First-principles data

compound, case, method, remark, activation energy Ea referenced to the adsorbed state [eV]
clean TiN(100), "reaction RuCpEt(CO)2 → Ru(C5H5)(CO)2* + Et* (RuCpEt(CO)2 = dicarbonyl(cyclopentadienyl)(ethyl)ruthenium) at a full inhibitor layer of acetylacetone (enol) (bound by Hacac → C5H7O2* + ½ H2; 3.4 per nm²), 1.78 nm² surface unit cell", rev-vdW-DF2//r²SCAN+rVV10, "not checked against measurements; from a constrained structure, not a true saddle; its electronic state is in doubt", 5.17
amorphous HfO₂ with 6.7×10¹⁴ OH/cm², "reaction [C5H7O2]* + MoCl5 → Cl* + [C5H7O2]MoCl4* at a full inhibitor layer of acetylacetone (enol) (bound by Hacac + OH* → C5H7O2* + H2O; 3.3 per nm²), 1.19 nm² surface unit cell", rev-vdW-DF2//r²SCAN+rVV10, "not checked against measurements; an electron may have moved between the precursor and the surface; one patch of a glass that a learned potential made; the adsorbed precursor is ionized, so this holds only at about one per cell", 1.56